First-principles data

Calculations on LiBr in Fm-3m (on the lattice of LiCl) with HSE06@PBE yield a calculated band gap of 6.86 eV. Measurements on unstrained LiBr (rock salt, Fm-3m) find a band gap of 7.6 eV (mostly low-temperature values).
With GW (G0W0 from PBE), we obtain for WMoSSe3 in P3m1 (-2.25% biaxial strain in the (0001) plane, other dimensions held) a calculated band gap of 1.13 eV.
With revPBE, we obtain for ScInYGaN4 in #10 (+1.6% [100] uniaxial strain) a calculated band gap of 0.27 eV.
Calculations on tantalum(V) oxide in #59 with PBE0@PBE yield a calculated band gap of 4.68 eV. As measured, Ta2O5 (phase not stated) has a band gap of 4.0 eV.